{"formula": "Al₂B₃As₃Sb₂", "sg": "Imm2", "case": "+3% uniaxial strain along [010]", "xc": "r²SCAN", "longest distance from Al to its first shell of neighbours [Å]": 2.586, "mean transverse strain [%]": -0.767}
{"formula": "Mo₃Al₂C", "sg": "P4₁32", "case": "+1.6% uniaxial strain along [111]", "xc": "r²SCAN", "remark": "doubtful: a reported test of magnetic order or of stability may not show what is said of it", "longest distance from Al to its first shell of neighbours [Å]": 2.972}
{"formula": "ordered Ba₀.₅Ca₀.₅Al₂Se₂Te₂", "sg": "C222", "case": "-0.75% uniaxial strain along [010]", "xc": "r²SCAN", "longest distance from Al to its first shell of neighbours [Å]": 2.654, "mean transverse strain [%]": 0.153}
{"formula": "NdNiAl2", "sg": "Cmcm", "xc": "GGA-PBEsol", "longest distance from Al to its first shell of neighbours [Å]": 2.783}
{"formula": "In₂Ga₃AlAs₆", "sg": "C222", "case": "+3% biaxial strain in the (001) plane", "xc": "HSE", "longest distance from Al to its first shell of neighbours [Å]": 2.489, "strain normal to the (001) plane [%]": -2.874}
{"formula": "Sc₃Ga₂Al₃P₈", "sg": "Cmm2", "case": "-0.8% biaxial strain in the (001) plane", "xc": "r²SCAN", "longest distance from Al to its first shell of neighbours [Å]": 2.380, "strain normal to the (001) plane [%]": 0.909}
{"formula": "NbW₂Pt₂Al₄", "sg": "C222", "xc": "r²SCAN", "longest distance from Al to its first shell of neighbours [Å]": 2.844}
{"formula": "Pt₂Al", "sg": "Pmma", "xc": "r²SCAN", "longest distance from Al to its first shell of neighbours [Å]": 2.992}